{"compound": "Ta₂WTe", "space_group": "P4/nmm, tetragonal", "method": "r2SCAN+rVV10", "density [g/cm³]": 14.00, "energy above competing phases [meV/atom]": 96, "cohesive energy [eV/atom]": 7.04, "states at Fermi level [per eV per atom]": 0.52}
{"compound": "CaY₃ZnGaSe₈", "space_group": "Pmn2₁, orthorhombic", "method": "r2SCAN+rVV10", "density [g/cm³]": 4.63, "energy above competing phases [meV/atom]": 22, "cohesive energy [eV/atom]": 4.70}